Simulation summary

Calculations on Hf₂TiPd₃ (Cmmm) with DFT (r2SCAN) yield a volume of 18 Å³ per atom. Calculations on Mn₂In₉ (P2₁/c) with DFT (r2SCAN) yield a volume of 24 Å³ per atom. With DFT (r2SCAN), we obtain for LaRu₂Sn₂ (I4/mmm) a volume of 22 Å³ per atom. Calculations on CrGeON (P4/nmm) with r²SCAN+rVV10 yield a volume of 13 Å³ per atom.